{"formula": "Ba2BiAlS5", "sg": "Cmc2_1, orthorhombic", "xc": "r2SCAN and r2SCAN+rVV10", "high-frequency relative permittivity": 5.80, "vibrational part of the static dielectric constant": 13.0, "n": 2.41, "double refraction": 0.220, "electronic zero-frequency reflectivity R(0)": 0.171, "electronic part of the polarisability (αel) [Å³ per formula unit]": 35.1}
{"formula": "BaCa2F8", "sg": "C2/m", "xc": "DFT (r2SCAN)", "remark": "has imaginary modes", "high-frequency relative permittivity": 2.86, "n": 1.69, "double refraction": 0.475, "electronic zero-frequency reflectivity R(0)": 0.066, "electronic part of the polarisability (αel) [Å³ per formula unit]": 14.8, "highest infrared-active longitudinal optical mode frequency [cm^-1]": 524}
{"formula": "CsGdCdSe3", "sg": "Cmcm, orthorhombic", "xc": "r2SCAN+rVV10 and HSE06", "high-frequency relative permittivity": 5.01, "vibrational part of the static dielectric constant": 5.94, "n": 2.24, "double refraction": 0.306, "electronic zero-frequency reflectivity R(0)": 0.146, "electronic part of the polarisability (αel) [Å³ per formula unit]": 25.7}
{"formula": "AuScO3", "sg": "Cmmm, orthorhombic", "xc": "hybrid DFT (HSE06)", "high-frequency relative permittivity": 5.24, "n": 2.29, "double refraction": 0.322, "electronic zero-frequency reflectivity R(0)": 0.154, "electronic part of the polarisability (αel) [Å³ per formula unit]": 8.99}